First-principles data

Co₃V₂ (Immm), P = 12 GPa / PET-OMAD-S (machine-learned potential) (remark: without LO-TO splitting) / top optical phonon: 310 cm-1